Calculated properties

When Ge4Te3S [R-3m] (temperature: 600, bands: hse06, carriers: holes, doping: 19) is calculated with AMSET without the carriers' screening of phonons (r2SCAN's bands fitted to HSE06's, with spin-orbit coupling), the μ$_{p}$ at 600 K from AMSET is 66 cm²/(V s), the AMSET-calculated p-type mobility at 600 K along the axis with the second-highest mobility is 82 cm²/(V s), the POP share of the total hole scattering rate at 600 K (pure crystal) is 87 %, the Fröhlich scattering rate for holes in the pristine material at 600 K is 47.1 per ps, the hole mobility at p = 10¹⁹ cm⁻³ and 600 K (AMSET) is 58 cm²/(V s) and the AMSET-predicted p-type electrical conductivity at a carrier density of 10¹⁹ cm⁻³ and T = 600 K is 106 S/cm.